Computed values

At the B2GP-PLYP-D3(BJ)//ωB97X-D3(BJ) level, the gas-phase dissociative electron attachment e⁻ + CF3CH2CH3 → CH3CHCF3 + H⁻ (parent molecule: 1,1,1-trifluoropropane) (remark: not checked against measurements) shows a 0 K thermochemical limit for the reaction of 3.69 eV.
According to ωB97M-V//ωB97X-D3(BJ), the gas-phase ion-pair formation e⁻ + IMe → C5H7N2⁺ (SMILES [CH2]n1[c-][n+](C)cc1) + H⁻ + e⁻ (parent molecule: 1,3-dimethylimidazol-2-ylidene) (remark: not checked against measurements) has a 0 K thermochemical limit for the reaction of 10.00 eV.
According to B2GP-PLYP-D3(BJ)//ωB97X-D3(BJ), BH$_2$⁻ formation through loss of neutral H$_2$O in DEA to gaseous BH$_2$(OH$_2$) (remark: not checked against measurements; a ground state's spin is unsure; the neutral has a lower form) has a 0 K thermochemical limit for the reaction of 0.36 eV.
According to r2SCAN-D4//ωB97X-D3(BJ), HOBB(OH)$_2$⁻ formation through loss of neutral OH in DEA to gaseous B$_2$(OH)$_4$ (parent molecule: tetrahydroxydiboron) (remark: not checked against measurements; a ground state's spin is unsure) has a 0 K thermochemical limit for the reaction of 6.10 eV.